ScTi10Pt2B18 in Cmmm; r2SCAN meta-GGA; magnetization M: 0.00 μ_B/atom
Zn2GaPN4 in Pm; r2SCAN meta-GGA; cell volume per atom: 10.7 Å3/atom
K7NaSn8O12 in R3; HSE06 hybrid DFT; magnetization M: 0.00 μ_B/atom
Na4Al3HSi3O12 in P-43n; r2SCAN meta-GGA; shear modulus: 32 GPa; Young's modulus E: 77 GPa
KZr2ON2 in P3m1; r2SCAN meta-GGA; magnetization M: 0.00 μ_B/atom
BiHf5Si5BO24 in Imm2; r2SCAN+rVV10; ΔH_f: -3.18 eV/atom
Cs12Bi3CuO11 in P1; r2SCAN+rVV10; ΔH_f: -1.45 eV/atom
ilmenite-type lithium metaarsenate in R-3; r2SCAN+rVV10; conduction-band density of states effective mass: 0.56 m₀; DOS effective mass m_d* for holes: 14.07 m₀; minimum energy separation to the next conduction band for states near the CBM: 1.86 eV; electron effective mass in the lightest direction: 0.49 m₀; maximum directional electron effective mass: 0.79 m₀; splitting between the spin-up and spin-down conduction band minima: 0.00 eV
PbMgIn4Al4F30(001) slab in P-1; r2SCAN+rVV10; semilocal IP: 11.45 eV; semi-local DFT electron affinity (EA): 7.54 eV
LaAl2 in I41/amd; r2SCAN meta-GGA; magnetization M: 0.00 μ_B/atom
Hf7Zr8WO32 in I-42m; HSE06 hybrid DFT; calculated E_g^SOC: 2.81 eV
Zr4Au2C3 in P-3m1; r2SCAN meta-GGA; shear modulus: 102 GPa; Young's modulus E: 256 GPa
Ca4Sn3(AsS6O24)(AsO4)(SO4)5 in P1; r2SCANh; calculated direct band gap: 2.56 eV; ρ: 3.05 g cm⁻³
spinel CdAl2O4 in Fd-3m; r2SCAN meta-GGA; ρ: 5.21 g cm⁻³; energy relative to the most stable decomposition products: 28 meV atom⁻¹; cohesive energy E_c: 5.50 eV/atom
BaThP2 in P63/mmc; r2SCAN meta-GGA; calculated E_gap: 0.76 eV
Li4SrO in P4/nmm, (001) surface; r2SCAN meta-GGA (remark: on the SrO side of (001), N next to Sr, H to O and Sr); E_a(NH3* dissociation, r2SCAN): 0.28 eV; NH3 dissociation TS energy (r2SCAN): -0.24 eV